zinc-blende InP, P vacancy paired with H in an interstitial position, q = 0, C2v by r2SCAN (remark: the cell may be too small; may depend on the cell's size and k-points) → interatomic distance d_H–In from the defect H, averaged over 2 adjacent In atoms 2.005 Å, net integrated spin magnetization 0 μ_B